Computed values

LAK ΔSCF on r²SCAN geometries gives an O atom (of a hydroxyl; neighbours Ga at 1.93 Å (which has 4 O), In at 2.22 Å (5 O); H at 0.974 Å; 0.97 Å from the defect) at interstitial H (charge -1; as a hydroxyl; nearest metals In at 2.6 Å, Ga at 2.6 Å, Ga at 3.1 Å, In at 3.3 Å and Ga at 3.4 Å) in low-density amorphous structure of InGaZnO₄ at 5.53 grams per cubic centimetre (remark: a learned potential made the glass; metals trap two of the electrons, and in HSE06 such forms are almost never as stable as charge +1; without the cell's charged background, about 0.2 eV higher per unit of positive charge) a ΔE_B(O 1s) with respect to the pristine-film O average of 2.23 eV.
r²SCAN ΔSCF gives an O atom (neighbours In at 2.18 Å (which has 5 O), In at 2.22 Å (5 O), In at 2.36 Å (6 O), In at 2.39 Å (5 O); 2.61 Å from the defect) at an O vacancy holding one H (charge +1; as H on metal; the missing O was bonded to 3 In and 1 Ga; nearest metals Ga at 2.0 Å, In at 2.3 Å, In at 2.4 Å, In at 2.5 Å and In at 2.9 Å) in amorphous mixed oxide of indium, gallium and zinc in the atomic proportions 3:1:1 (remark: not checked against measurements; a learned potential made the glass; without the cell's charged background, about 0.2 eV higher per unit of positive charge) a ΔE_B(O 1s) with respect to the pristine-film O average of -0.24 eV.
HSE06 ΔSCF gives an O atom (bonded to 2 Zr at 2.02 to 2.23 Å and 1 Hf at 2.11 Å; 3.0 Å from the defect's centre; 1.8 Å into the orthorhombic Hf0.5Zr0.5O2 from the interface) at an O vacancy (charge 0; 0.3 Å into the orthorhombic Hf0.5Zr0.5O2 from the interface) in a stack of o-Hf₀.₅Zr₀.₅O₂(100) on a-SiO₂ (remark: atoms' shifts narrowly missed their lab check; one small model of the interface; the alloy is an ordered stand-in) a core-level O 1s binding-energy shift (relative to the mean line inside the orthorhombic Hf0.5Zr0.5O2 without the defect) of -0.09 eV.
HSE06 ΔSCF on r²SCAN geometries predicts that a carbon–vacancy defect pair (C_Al–V_Al) in alpha-Al₂O₃ (space group R3̄c) (charge -2, atom: O with 1 C at 1.29 Å and 2 Al at 1.97 to 2.01 Å, 1.3 Å from the defect) (remark: such values missed their lab check) has an O 1s core-level shift relative to the perfect crystal of 2.10 eV.